Simulation summary

## In2AlGaP2As2 (space group Cmm2)
rMS-RPBEl results
remark: doubtful: it includes the strain energy of another functional's geometry
E − E(P2 ordering): 0.137 meV atom⁻¹

## HfGe3O8 (space group P-1), P-1 configuration, 41% heteroatomic pairs
optPBE-vdW results
remark: doubtful: it includes the strain energy of another functional's geometry
E − E(P2 ordering): -1.005 meV atom⁻¹